We ran PBEsol ΔSCF on r2SCAN+rVV10 geometries on an N atom (bonded to 2 H and C, and to Ru of the surface) of intact adsorbed (3-aminopropyl)triethoxysilane on adsorbate-free Ru(0001) (coverage 0.63 × 10¹⁴ cm⁻²) (remark: not checked against measurements) and found that its core-level N 1s binding-energy shift (relative to N bonded to 2 H and C in gaseous APTES, after adding the adsorbate-free surface's work function) is 0.31 eV.